Simulation summary

We ran DFT (PBEsol) on the band of the O-H stretch of hydrogen-bonded OH bonded to Si (the lower in wavenumber of 2 such; 2 modes per cell) at the reacting site before the step O-H* + SiMe3(NMe2) → O-SiMe3* + HNMe2 on alpha-quartz SiO2(0001) carrying 9.7 geminal silanols per square nanometre (1.4 nm² cell) (remark: such values missed their lab check in r2SCAN+rVV10) and found that its harmonic freq. (intensity-weighted avg.) is 3159 cm⁻¹.